First-principles data

Crystal	Symmetry	Case	Method	Remark	Result
beta-SiB₃ (011) surface	-	top layer 2 B, then SiB₃, from the bulk band edges	r²SCAN	-	electron affinity 4.71 eV
BaSrTiS4	P21/m	S vacancy, site 2e at 0.92 0.25 0.64	HSE06	further charges may be stable	transition level above valence band (+2/+1) 2.29 eV; transition level below conduction band (+2/+1) 0.84 eV